First-principles data

DFT (r2SCAN) predicts that HfLi2AgAuHg (space group Pc, monoclinic) (superlattice period 2 + 2) has a mean Au–neighbor distance (12 nearest neighbors) of 2.948 Å and a mean Ag–neighbor distance (12 nearest neighbors) of 2.975 Å.

DFT (r2SCAN) gives AuCuCoSn (space group Pmmm, orthorhombic) (remark: doubtful: the cells may be in different spin or electronic states, so their differences needn't come from the stated change) a mean Au–neighbor distance (12 nearest neighbors) of 2.762 Å.